Simulation summary

| formula | space group | method | remark | compression modulus [GPa] |
|---|---|---|---|---|
| SnTaF6 | Fm-3m | PET-OMat-S (machine-learned potential) | - | 45 |
| Al2Sn4O11 | P-1 | HSE06+D3(BJ) | - | 163 |
| Cd4Hg2Se4TeS | Cm | GGA-PBEsol | - | 50 |
| ScZrW4 | F-43m | vdW-DF3-opt2 | - | 206 |
| Mg2Al3In3 | C222 | HSE | - | 51 |
| NbTi3Sb2P2 | P3m1 | GGA-PBEsol | - | 132 |
| Pt3Ni2Cu | P4/mmm | r²SCAN | doubtful | 225 |
| PbMg2ZnSe4 | Pm | PET-MAD-S 1.6 (machine-learned potential) | - | 39 |